Task: estimate the LAK + defect scattering theory result for carbon at an interstitial site in Al-Ca compound Al4Ca [No. 139] (remark: not checked against measurements; may depend on the cell's size).
Answer: direction-averaged residual resistivity per atomic percent in the dilute limit 58.5 μΩ cm per at.%

Q: What does scalar-relativistic PBE0 give for the oxygen–indium neutral-atom pair in isolation (collision: head-on, energy: CM frame, electronic state: lowest found) (remark: not checked against measurements)?
A: The distance of closest approach r_0 at E = 1 eV is 1.484 Å, the distance of closest approach r_0 at E = 3 eV is 1.429 Å, the distance of closest approach r_0 at E = 10 eV is 1.307 Å, the distance of closest approach r_0 at E = 30 eV is 1.134 Å, the distance of closest approach r_0 at E = 100 eV is 0.891 Å and the distance of closest approach r_0 at E = 300 eV is 0.671 Å.

Task: estimate the optB88-vdW//rev-vdW-DF2 result for the reaction PH3* → PH2* + H* on Ru(0001) (remark: the same calculation in rev-vdW-DF2 missed its lab check; the saddle is mainly another motion than the bond's breaking).
Answer: reaction barrier measured from the adsorbed reactant 0.08 eV and apparent activation energy relative to the gas-phase reactant -1.53 eV

Q: What does scalar-relativistic PBE0 give for an isolated pair of neutral Mo and W atoms (lowest electronic state found, head-on collision, by centre-of-mass energy) (remark: not checked against measurements; lacks spin-orbit coupling, which matters here)?
A: The distance of closest approach r_0 at E = 1 eV is 1.670 Å, the distance of closest approach r_0 at E = 3 eV is 1.618 Å, the distance of closest approach r_0 at E = 10 eV is 1.508 Å, the distance of closest approach r_0 at E = 30 eV is 1.356 Å and the distance of closest approach r_0 at E = 100 eV is 1.145 Å.

Task: estimate the rev-vdW-DF2 result for B_Mo defect 4.6 Å beneath the Si-terminated hexagonal MoSi2(10-11) surface (structural relaxation displaces boron from the site) (remark: this method missed its lab check on pure metals; metastable, as the impurity lies lower away from the site).
Answer: E_form(B_Mo) with respect to BH3(g) − 3/2 H2(g) and solid Mo 3.48 eV

Q: What does ωB97X-D3(BJ) give for gaseous WF2Cl4⁺ (doublet, cation of: tetrachlorodifluorotungsten)?
A: The Hirshfeld charge of the tungsten atom is 0.75 e, the net charge on each F atom from Hirshfeld population analysis is -0.11 e, the minimum Hirshfeld charge on a single Cl atom is 0.11 e, the maximum Hirshfeld partial charge among the Cl atoms is 0.12 e, the W Hirshfeld spin population is 0.01 and the Hirshfeld spin population ρ_spin of each F is 0.00.

Task: estimate the HSE06 hybrid DFT result for Pca2₁ ZrO2 with Mg on 3.12% and W on 3.12% of the cation sites (at zero stress, single quasirandom Zr30MgWO64 supercell without domain walls, tensor axes: 1 long axis, 3 along P (P = 0 in fluorite)) (remark: not checked against measurements).
Answer: piezoelectric stress coefficient e33 -1.67 C/m², piezoelectric stress coefficient e31 -2.80 C/m², piezoelectric stress coefficient e32 -2.02 C/m², piezoelectric stress coefficient e15 -0.44 C/m² and piezoelectric stress coefficient e24 0.60 C/m²

Q: What does GGA-PBEsol give for rutile TiO2 with 1 Ti replaced by La and 1 O by F in a supercell of 16 formula units (lowest-energy arrangement identified, zero stress, space group Cm (No. 8), axes of the ideal rutile cell with a ≤ b) (remark: not checked against measurements; the rutile cell is partly reconstructed; the rutile cell can't hold a distortion that may lower it; the cell is polar, so this may be a frozen ferroelectric's response; undoped rutile TiO2 comes out much too soft; includes local shifts around the defects)?
A: The ionic polarization calculated from formal charges is 11.7 μC/cm².

Task: estimate the PBE0-D3(BJ)//ωB97X-D3(BJ) result for Br atom elimination from TiCl2Br2 upon gas-phase electron capture to leave the TiCl2Br⁻ anion (remark: not checked against measurements).
Answer: thermochemical onset at 0 K 1.03 eV

Task: estimate the r2SCAN+rVV10//rev-vdW-DF2 result for Ta(NH2)I* → TaI* + NH2* on the N-terminated ε-TaN(10-11) surface (remark: the same calculation in rev-vdW-DF2 missed its lab check).
Answer: reaction barrier measured from the adsorbed reactant 0.71 eV

Q: What does HSE06 hybrid DFT give for an O vacancy with added H near the interface of SiO2 on Si(001) (model 2) (at a depth of 0.8 Å in the Si from interface 1) (remark: one site in one model; the passivant doesn't stay bonded at the defect; includes a wider rearrangement of the stack; not checked against measurements)?
A: The energy gain on capture of a free H atom (positive if bound) without change of the charge state 0 is 1.71 eV, the dissociation energy to release a free H atom with the Fermi level at midgap of Si (positive if bound) is 1.71 eV and the H binding energy with respect to the isolated atom, Fermi energy at the conduction-band edge of Si (positive if binding is favourable) is 1.96 eV.

Q: What does LDA on r2SCAN+rVV10 geometries give for H_i⁺ bonded to O at the 180° domain boundary on the (110) plane in polar Pca2₁ Hf0.5Zr0.5O2 (with the tetragonal pattern reversed and the polar layers in register, cations ordered in planes that alternate along c, charge +1, defect at (0.25, 0.25, 0.25) of the non-polar parent's cell, 4-fold O site, one defect per 74 Å² of wall, wall moving with oxygen crossing the cation plane) (remark: not checked against measurements; depends on the cell's width)?
A: The domain-wall propagation barrier in the absence of the defect, at equal wall area is 0.257 eV.

Task: estimate the dielectric-dependent range-separated hybrid r2SCAN result for Se-substitutional Mo in freestanding ML 2H-MoSe2.
Answer: thermodynamically stable charge state with the Fermi level at mid-gap 0.00 e, upper end of the range of stable charges 1 e and lowest accessible stable charge state q -1 e

Q: What does r2SCAN meta-GGA give for substitutional N on the O site in amorphous In-Zn-O (In:Zn = 1:3) (charge 0, with N bonded to Zn at 1.94 Å, Zn at 2.10 Å, In at 2.28 Å, In at 2.31 Å) (remark: a learned potential made the glass)?
A: The AIM charge q(N) of that atom is -1.21 e.

Task: estimate the HSE06-D3(BJ)//r2SCAN+rVV10 result for the etch step (*O)2(*SiH)SiF + HF(g) + H2O(g) → (*O)(*SiH)SiF2 + *OH + H2O(g) (HF breaking the Si-O back bond, with H2O as the proton's relay; O inserted in two of its back bonds) on Si(100)-(2×1), with one H on each dimer atom (1.18 nm² cell) (remark: not checked against measurements).
Answer: pre-reaction coadsorption energy of the two molecules (negative values indicate binding) -0.80 eV, E_rxn (non-interacting products minus non-interacting reactants) -0.43 eV, energy of reaction from infinitely separated reactants to surface-bound products prior to desorption -0.72 eV and desorption energy E_des of the volatile product 0.29 eV

Task: estimate the ωB97M-V//PBE0-D3(BJ) result for the gas-phase reaction Si(vinyl)(NMe2)3 → Si(NMe2)3 + vinyl (remark: not checked against measurements).
Answer: bond dissociation energy at 298 K (as an enthalpy) 432.1 kJ/mol, reaction Gibbs free energy at 298 K and 1 bar 374 kJ/mol, reaction Gibbs free energy at 500 K and 1 bar 334 kJ/mol and reaction Gibbs free energy at 700 K and 1 bar 295 kJ/mol

Q: What does RPBE//rev-vdW-DF2 give for AlCl3* → AlCl2* + Cl* on Al/Ni-terminated NiAl(110) (remark: this method puts whole depositions too far uphill)?
A: The reaction energy with each species adsorbed separately is 0.35 eV.

Task: estimate the harmonic transition-state theory on rev-vdW-DF2 result for the MoO(OH)Cl2* fragmentation step giving MoOCl2* + OH* on an Mo(111) slab (remark: this method missed its lab check on barriers).
Answer: log10(k_f/s⁻¹) at 200 °C 8.7, log10(k_f/s⁻¹) at 300 °C 9.5, log10(k_f/s⁻¹) at 400 °C 10.1 and log10 of the reverse rate constant in s⁻¹ at 300 °C, per site at unit coverages 8.1

Q: What does HSE06 hybrid DFT give for a fluorine dopant on an oxygen site in cubic yttrium oxide [No. 206] (charge 0, spin 1/2, about C1 symmetry, nucleus: Y with 5 O at 2.21 to 2.37 Å and 1 F at 2.60 Å, with the most spin) (remark: this charge is never the stable one)?
A: The net spin within the atom's Voronoi cell is 0.228 electrons, the integrated s spin density inside the atomic PAW sphere is 0.015 electrons, the p-orbital spin population in the atom's PAW sphere is 0.027 electrons, the integrated d spin density inside the atomic PAW sphere is 0.119 electrons and the f-projected spin magnetization within the atom's PAW sphere is 0.004 electrons.

Task: estimate the r2SCAN+rVV10 result for wurtzite-structure AlN containing 25 at.% magnesium and 12.5 at.% tantalum relative to total cations ((0001) thin film under +3% biaxial strain, one quasirandom Al30Mg12Ta6N48 supercell).
Answer: V/N_cation 23.15 Å3, lattice parameter ratio c/a 1.469, average internal structural parameter u 0.4025 and (σ_xx + σ_yy)/2 with z along the plane normal, tensile positive 8.1 GPa

Task: estimate the LAK on r2SCAN geometries result for an In atom (neighbours O at 2.02, 2.04, 2.29, 2.30 and 2.31 Å; nearest metal Zn at 3.11 Å; 5.12 Å from the defect) at an O vacancy holding one H (charge 0; as H on metal; the missing O was bonded to 3 In; nearest metals In at 1.7 Å, Zn at 2.4 Å, In at 2.5 Å, Zn at 2.5 Å and Zn at 3.2 Å) in In-Zn-O in the amorphous phase (In:Zn at. ratio 2:1) (remark: a learned potential made the glass; the structure isn't a minimum in HSE06; it may ionize in a larger cell; this form is never the stable one in HSE06).
Answer: local s spin magnetization inside the PAW sphere 0.001 electrons, p-orbital spin population in the atom's PAW sphere 0.000 electrons and d contribution to the atomic spin moment inside the PAW sphere 0.000 electrons

Q: What does DD-PBE0 on HSE06 geometries give for a zinc dopant on a gallium site in β-gallium oxide [No. 12] (charge +1, spin 1, on the Ga site with 4 O at a mean 1.84 Å, about Cs symmetry, nucleus: Ga with 6 O at 1.93 to 2.09 Å, 3.36 Å from the atom with the most spin, mean of 2 alike) (remark: the isotropic part lacks core polarization)?
A: The Fermi contact term for ⁶⁹Ga is -8.96 MHz and the Ga-69 dipolar hyperfine constant A_dip (A∥ = A_iso + 2A_dip) is 0.20 MHz.

Task: estimate the ωB97M-V//ωB97X-D3(BJ) result for cleavage of the CF3CH(O)CF3–H bond in gas-phase (CF3)2CHOH (parent molecule: hexafluoroisopropanol) (remark: not checked against measurements).
Answer: BDE(0 K) 4.62 eV

Q: What does harmonic transition-state theory on optB88-vdW//rev-vdW-DF2 give for CoCl_ads → Co_ads + Cl_ads on CoSi2(111), Si-terminated (remark: the same calculation in rev-vdW-DF2 missed its lab check on barriers)?
A: The log10(k_f/s⁻¹) at 200 °C is 7.8, the log10(k_f/s⁻¹) at 300 °C is 8.6, the log10(k_f/s⁻¹) at 400 °C is 9.3 and the log10 of the reverse rate constant in s⁻¹ at 300 °C, per site at unit coverages is 9.0.

Task: estimate the RPBE + harmonic transition-state theory on rescaled r2SCAN geometries and vibrations result for nitrogen hopping between interstitial positions in tantalum carbide [No. 225] (remark: not checked against measurements; most of the impurity would be trapped at vacancies, so a measured diffusivity would be lower).
Answer: log₁₀[D(100 °C)/(m² s⁻¹)] -20.4, log₁₀[D(400 °C)/(m² s⁻¹)] -14.3, log₁₀[D(800 °C)/(m² s⁻¹)] -11.4, Arrhenius activation energy E_a of diffusion at 400 °C 1.03 eV and log10 D_0 (D_0 in m²/s, T = 400 °C) -6.6

Q: What does DD-PBE0 give for an O vacancy in amorphous In-Ga-Zn oxide (In:Ga:Zn = 10:1:1) (mean over sites, Fermi level at the conduction band minimum, against ½O2) (remark: a learned potential made the glass; not checked against measurements)?
A: The formation energy in charge state +2 is 2.79 eV.

Q: What does RPBE on r2SCAN+rVV10 geometries give for a shorted capacitor of monoclinic (P21/c) Hf0.5Zr0.5O2 (001) between Si-ended CoSi2(001) electrodes (8 cation planes thick, ordered alloy, clamped to the polar phase's lattice, twofold axis a along the polar phase's long axis, fluorite-type CoSi2 strained to fit the film, abrupt single-domain model) (remark: not checked against measurements; the electrode is strained by up to 5.1%)?
A: The energy relative to the same capacitor with the film in the polar phase is -71 meV per formula unit and the part of the energy relative to the polar capacitor that comes from the two interfaces and the field is 0.03 J/m².

Task: estimate the PBE0-D3(BJ)//ωB97X-D3(BJ) result for the gas-phase reaction Si(CH3)3(OCH3) + SiF(OH)(OSiH3)2 → Si(CH3)3(OSiF(OSiH3)2) + CH3OH (second reactant: a molecular model of a silanol beside a fluoride; surface modeled: silica) (remark: not checked against measurements).
Answer: enthalpy barrier at 298 K with respect to the free reactants on the singlet potential energy surface 84.4 kJ/mol

Task: estimate the DD-RSH-CAM result for Re on Zr's site in ZrO2 [Pca21].
Answer: nearest-neighbor Re-O distance (charge state -1) 2.02 Å, off-centre displacement of the Re atom at charge -1 0.41 Å, nearest-neighbor Re-O distance (charge state -3) 2.07 Å and off-centre displacement of the Re atom at charge -3 0.74 Å

Q: What does optB88-vdW//r2SCAN+rVV10 give for the reaction BuCCH → C6H9* + H* (by C-H scission; BuCCH = 1-hexyne) on bare copper(111) (in-plane cell area 0.88 nm²) (remark: not checked against measurements)?
A: The final-state energy with products adsorbed, relative to reactants at infinite separation is -1.03 eV.

Task: estimate the RPBE at r2SCAN's lattice result for phosphorus on the indium site in zincblende indium phosphide [No. 216] (charge +2, Td symmetry, local vibrational mode: the 2nd highest of 2 found about its light atoms, mostly of atoms other than the defect's P, 3-fold degenerate, in a phonon gap) (remark: its lab check passed, but had no case like this; further local modes may be missing).
Answer: harmonic frequency calculated in the 64-atom host supercell with one k-point 258 cm-1

Q: What does B3LYP-D4/C-PCM give for the second transition state in the aqueous cleavage of the Ge-S bond of Ge(OH)3-SGeH3 (a cluster model of sulfur-passivated germanium) by HF (3 further explicit waters, etchant at 1 mol/L, associative path; at this point: Ge-S breaks and 2 H transfers)?
A: The Ge–S distance to the leaving group is 2.515 Å and the modulus of the imaginary frequency ω_i is 735 cm-1.